| Crystal | Case | Method | Remark | Core-level Cl 2p3/2 binding-energy shift (relative to Cl bonded to Hf in gaseous HfCl4) [eV] |
|---|---|---|---|---|
| α-cristobalite SiO2 (101) with a trimethylsiloxy grafting density of 2.4 nm⁻² and a surface OH density of 2.4 nm⁻² | Cl atom (bonded to Hf; accepting an H bond from O; one of 4 alike) of intact adsorbed HfCl4, coverage 0.61 per nm² | HSE06 ΔSCF on r²SCAN+rVV10 geometries | not checked against measurements; one of several forms of this termination | -2.04 |